Computed values

compound; system; method; remark; result
Al adatom on free-standing O-doped 1H-MoSe2 monolayer (one upper-face Se replaced by O); at the highest point of the minimum-energy path through the sheet; r2SCAN+rVV10; -; deformation energy of the sheet 5.16 eV
amorphous indium gallium zinc oxide (In:Ga:Zn = 2:2:1 in atomic ratio) with interstitial hydrogen; averaged over sites; HISS + transition-state theory with r2SCAN prefactors; "a learned potential made the glass; not checked against measurements; in r2SCAN it would probably ionise first at some sites"; "log₁₀ Γ (Γ in s⁻¹), minimum-barrier H hop between metal sites, charge -1, T = 100 °C 3.4; log₁₀ Γ (Γ in s⁻¹), minimum-barrier H hop between metal sites, charge -1, T = 250 °C 6.1; log₁₀ Γ (Γ in s⁻¹), minimum-barrier H hop between metal sites, charge -1, T = 400 °C 7.7"
amorphous Al2O3 with 7.2 OH per nm²; "reaction O-H* + MoOCl4 → O-MoOCl3* + HCl at a full inhibitor layer of ethanol (bound by EtOH + OH* → C2H5O* + H2O; 5.4 per nm²), 1.11 nm² cell, gas at 10 Pa"; transition-state theory on r2SCAN+rVV10; "not checked against measurements; an unconfirmed saddle; one patch of a glass that a learned potential made; the separated products may be too high; the slab has a lower form; with estimated vibrations"; "log10 of net reaction events per site per second at 250 °C, disregarding competing reactions 0.8; log10 of net reaction events per site per second at 400 °C, disregarding competing reactions 0.7; log10 of net reaction events per site per second at 550 °C, disregarding competing reactions 0.6"
electron-induced fragmentation of a free Ir(OAc)3 molecule into Ir(OAc)2 + OAc⁺ + 2e⁻ with the ion in a rearranged structure; -; B2GP-PLYP-D3(BJ)//ωB97X-D3(BJ); not checked against measurements; thermodynamic energy threshold E_thr at 0 K 10.98 eV